Computed values

sapphire (aluminum(III) oxide), point defect Fe<sub>i</sub>, charge +1, spin 3/2, about Ci symmetry, nucleus: Al with 6 O at 1.84 to 1.98 Å, 3.69 Å from the atom with the most spin, mean of 2 alike
functional: PBEsol on HSE06 geometries
quadrupole coupling eQVzz/h of ²⁷Al: -2.57 MHz
net spin on the atom (in its Voronoi cell): 0.002 electrons